First-principles data

Q: What does SOGGA give for NbAlCo4 (space group F-43m)?
A: The E_f is -0.3 eV/atom.

Task: estimate the GFN1-xTB (tight binding) result for Si3Ge2Sn (space group I-4m2, no. 119) (uniaxial strain ∥ [001]: +1.2%).
Answer: atomic volume 24 Å³ per atom

Q: What does MS-PBEl give for Ir3CoSb4Se4 (space group R3, no. 146)?
A: The hole conductivity effective mass (directional harmonic mean) is 0.356 m_e.

Task: estimate the r2SCAN result for In7N3As3Sb (space group Imm2, no. 44) (uniaxial [001] strain of -2.4%, laterally clamped).
Answer: density of states N(E) averaged over approximately E_F ± 0.4 eV 0.114 states/eV per atom, strain energy per atom 3.854 meV/atom and uniaxial stress (+ tensile, − compressive) -2.237 GPa

Q: What does r2SCAN give for Zr3C2N (space group P-3m1)?
A: The bulk resistivity at room temperature is 12 μΩ cm.

Task: estimate the r2SCAN result for Ga2AlLa3Sr3Si3 (space group C2, no. 5).
Answer: density of states N(E) averaged over approximately E_F ± 0.4 eV 0.526 states/eV per atom

Task: estimate the MS2 result for iridium diboride (IrB2) (space group Pmmn, no. 59) (remark: doubtful: it includes the strain energy of another functional's geometry).
Answer: E_f 0.0 eV/atom

Task: estimate the LDA result for ZnPtAgSc (space group F-43m, no. 216).
Answer: theoretical energy gap 0.0 eV

Q: What does r2SCAN give for PbGeO4 (space group P-421m, no. 113) (lattice parameters set to SnGeO4 values)?
A: The average distance from each atom to its closest neighbor is 1.890 Å and the average nearest-neighbor distance at the 6-coordinate Pb site is 2.091 Å.

Task: estimate the PBEsol result for GaPbTlF6 (space group P3, no. 143).
Answer: atomic volume 16 Å³ per atom

Q: What does BEEF-vdW give for SnGeSi (space group C2/m, no. 12) (-0.8% equibiaxial strain in (100))?
A: The atomic volume is 26 Å³ per atom.

Task: estimate the PBEsol result for Ra2Be4AsP3 (space group Amm2).
Answer: atomic volume 19 Å³ per atom